Simulation summary

We ran HSE on Si0.69Sr0.31O1.01N0.454 glass (remark: a learned potential made the glass) and found that its calculated electronic band gap taking tail states into account is 4.338 eV.

When 40.4ZrO2–29.5HfO2–20.8TiO2–9.3La2O3 glass (mol%) is calculated with r²SCAN+rVV10 (remark: a learned potential made the glass), the density is 6.45 g cm⁻³.

When Al0.51Si0.49O0.819N0.618 glass is calculated with r²SCAN+rVV10 (remark: a learned potential made the glass; this method failed its lab check; its conductivities tend to be low), the κAF at 100 K is 0.503 W/(m K), the κAF at 150 K is 0.790 W/(m K), the κAF at 200 K is 1.01 W/(m K), the κAF at 250 K is 1.17 W/(m K), the κAF at 400 K is 1.45 W/(m K) and the κAF at 500 K is 1.55 W/(m K).

When the point defect Ag_Si in Hf18.18Si18.18O45.45N18.18 glass (site-to-site average) is calculated with HSE (remark: this method missed its lab check in oxides; a learned potential made the glass), the vertical charge transition level above the VBM, charge 0 to -1 is 2.75 eV, the vertical (Franck–Condon) 0 → -1 transition level below the CBM is 1.59 eV, the vertical charge transition level above the VBM, charge -2 to -1 is 0.73 eV, the vertical (Franck–Condon) -2 → -1 transition level below the CBM is 3.60 eV, the vertical charge transition level above the VBM, charge -2 to -3 is 3.32 eV and the vertical (Franck–Condon) -2 → -3 transition level below the CBM is 1.07 eV.

When the point defect Mo_Hf in Hf16.67Si16.67O66.67 glass (site-averaged, EF at the VBM, referenced to bcc Mo and hcp Hf) is calculated with r²SCAN (remark: the same calculation in HSE06 failed its lab check; a learned potential made the glass), the formation energy in charge state +2 is 2.20 eV, the formation energy in charge state +1 is 3.59 eV, the formation energy in charge state 0 is 5.79 eV and the formation energy in charge state -1 is 8.83 eV.

We ran r²SCAN on non-crystalline Fe75P18W7 (remark: a learned potential made the glass) and found that its density is 8.25 g cm⁻³.

We ran r²SCAN+rVV10 on Si78N17O5 glass (ρ = 2.291 g/cm³) (remark: a learned potential made the glass) and found that its pressure is -3.1 GPa.

We ran r²SCAN+rVV10 on amorphous Sb36Ge14Te50 (remark: a learned potential made the glass) and found that its density is 5.79 g cm⁻³.